compound  space group  case  functional  remark  result  experiment
Mg2Ge2PSb3  C2, No. 5  -  PBEsol  -  ΔHf -0.09 eV atom⁻¹  -
TaNb3V4Al4  Pmm2  -  r²SCAN  without LO-TO splitting  highest phonon wavenumber at q = 0 (without LO–TO splitting) 519 cm^-1  -
Fe3Ge  Pm-3n, No. 223  -  MS-B86bl  -  calculated Eg 0.00 eV  -
Sr2AuO2Br  R-3m, No. 166  -  PBEsol  -  volume 22.6 Å³ per atom  -
SrRh3Ga2  P6/mmm, No. 191  -  PBEsol  -  density 8.559 g cm⁻³; mean distance to the closest neighbouring atom 2.623 Å; lattice parameter a 5.620 Å; c lattice constant 3.800 Å; Rh-site bond length averaged over the 8 nearest neighbours 2.654 Å  -
HgSnN2  I-42d, No. 122  -  r²SCAN  -  lowest zone-center optical phonon frequency (negative if imaginary) 49.79 cm^-1  -
cubic ZnS  -  -  HSE06+BSE  -  589 nm refractive index with excitonic contributions included 2.648  refractive index = 2.3 (zincblende)
MoN2  P-6m2  +0.75% biaxial strain in the (0001) plane  r²SCAN  -  calculated Eg 0.97 eV  -
LaAg4Si2  I4/mmm, No. 139  -  HSE06  -  calculated Eg 0.00 eV  -
Mg2OS  Pmmn  +0.8% biaxial strain in the (001) plane  HSE06  -  calculated lowest direct bandgap 4.388 eV  -
BaAuGa3  I4mm, No. 107  -  r²SCAN+SOC  -  ΔHf -0.59 eV atom⁻¹  -
Ru2Al3  I4/mmm  -  r²SCAN  -  c-axis resistivity–mean free path product 31.81 10⁻¹⁶ Ω m²  -